First-principles data

formula, space group, system, method, remark, surface energy [J/m²]
Ir5ZnAl4, P4/mmm, "(110) surface, 8.4 Å film", PBEsol, -, 2.37
(11-20) IrCo₂Ag surface, R-3m, 4.0-Å-thick slab, r²SCAN, -, 1.99
(100) B₅N₄P surface, I-4, 6.0-Å-thick slab, r2SCAN+D4, -, 3.06
(100) Na₂PtSe₂ surface, Cmc2₁, 7.4-Å-thick slab, r²SCAN, -, 0.76
NbNi2, Cmcm, "(001) surface, 11.0 Å film", r²SCAN, doubtful: it includes the strain energy of another functional's geometry, 2.09
Sc3S2, R-3c, "(0001) surface, 5.8 Å film", mBEEF, doubtful: it includes the strain energy of another functional's geometry, 1.07
(111) Mg₈SiSn₃ surface, Pm-3m, 11.5-Å-thick slab, WC, doubtful: it includes the strain energy of another functional's geometry, 0.58
(110) BiAsSe surface, Pnma, 8.7-Å-thick slab, mBEEF, doubtful: it includes the strain energy of another functional's geometry, 0.14